{"formula": "AgAlCuPt", "sg": "Pmmm, No. 47", "case": "+1.6% biaxial strain in the (001) plane, other dimensions held", "xc": "SCAN", "theoretical VBM–CBM gap [eV]": 0.00}
{"formula": "GeSn2Ti3Zr3", "sg": "P-62m, No. 189", "xc": "HISS+SOC", "theoretical VBM–CBM gap [eV]": 0.00}
{"formula": "AlB3P4", "sg": "Amm2, No. 38", "xc": "DFT (PBEsol)", "theoretical VBM–CBM gap [eV]": 0.26}
{"formula": "Pb4GeSTe4", "sg": "I4mm", "xc": "HISS", "theoretical VBM–CBM gap [eV]": 1.05}